1. 4H-SiC, tin replacing silicon (Sn_Si), 4H, Si(h) site, neutral defects at 1×10²⁰ cm⁻³, directionally averaged: PBEsol (partly with r2SCAN force constants) + T-matrix and Boltzmann transport (remark: the same calculation in r2SCAN missed its lab check; from a small supercell, whose images affect the defect strongly) kL (T = 200 K) 239 W/m-K, kL (T = 400 K) 120 W/m-K, kL (T = 600 K) 83.6 W/m-K